First-principles data

We ran HSE06 on a near-interface germanium interstitial in HfO2/SiO2/strained Si0.75Ge0.25(001) (lattice-matched in plane to Si) (2.3 Å into the amorphous SiO2 from interface 4, the lower (001) face of Si0.75Ge0.25 against SiO2, bonded to 3 O at charge +2, bonded to 1 H + 1 O + 1 Si at charge 0) (remark: one site in one model; one charge is only metastable; this method missed its lab check; includes rebonding) and found that its vertical level above valence band of Si0.75Ge0.25 (charge +2 to +1) is 0.99 eV, its relaxation energy after the vertical transition (charge +2 to +1) is 1.08 eV and its mass-weighted displacement ΔQ between the charge states (+2/+1) is 9.5 amu^½ Å.
We ran HSE06 on a Ge vacancy near the interface of SiO2 on Si0.75Ge0.25(110) strained to Si (2.9 Å into the Si0.75Ge0.25 from interface 1, at a site bonded to 1 Ge + 3 Si) (remark: one site in one model; one charge is only metastable; a nearby site is lower; a lower state of another sort isn't counted; not converged with the cell's size; this method missed its lab check) and found that its vertical level above valence band of Si0.75Ge0.25 (charge +1 to 0) is -0.10 eV, its relaxation energy after the vertical transition (charge +1 to 0) is 0.14 eV and its mass-weighted displacement ΔQ between the charge states (+1/0) is 4.1 amu^½ Å.